Simulation summary

crystal  case  functional  remark  quadrupole coupling C_Q of ⁷¹Ga [MHz]
amorphous InGaZnO4  Ga atom (bonded to 4 O; to 5 O without the defect; 2.88 Å from the defect) at an O vacancy (charge +2; the missing O was bonded to 1 In, 2 Ga and 1 Zn; nearest metals In at 2.3 Å, Zn at 2.3 Å, Ga at 2.4 Å, Ga at 2.7 Å and Ga at 2.9 Å)  LAK on r2SCAN geometries  such values missed their lab check; a learned potential made the glass; includes a lasting rearrangement of the glass  29.5